{"formula": "orthorhombic ScHfAu4Si2", "sg": "Amm2", "case": "(001) in-plane biaxial strain of -2.4%, no out-of-plane cell relaxation", "xc": "HSE12s+SOC", "calculated band-gap energy [eV]": 0.00}